First-principles data

a t-ZrO2 (110) slab in vacuum (P42/nmc, 6 cation layers) (indexing cell 3.6 Å × 3.6 Å × 5.2 Å, HCl uptake of 2 per 26 Å² per side) was studied in r2SCAN+rVV10 (remark: not checked against measurements; it may have no barrier to the lower form; only metastable), where its layer-resolved ECoN averaged over both slab faces, cation layer 1 from the surface equals 6.4, its layer-resolved ECoN averaged over both slab faces, cation layer 2 from the surface equals 6.9 and its layer-resolved ECoN averaged over both slab faces, cation layer 3 from the surface equals 6.6.
Within r2SCAN+rVV10, a slab model of the monoclinic HfO2 (111) surface (P21/c, free-standing, 5 cation layers) (NH substituted for O on both faces, 4 per face per 49 Å² cell) (remark: not checked against measurements) is found to have a layer-resolved ECoN averaged over both slab faces, cation layer 1 from the surface of 5.6, a layer-resolved ECoN averaged over both slab faces, cation layer 2 from the surface of 6.8 and a layer-resolved ECoN averaged over both slab faces, cation layer 3 from the surface of 6.7.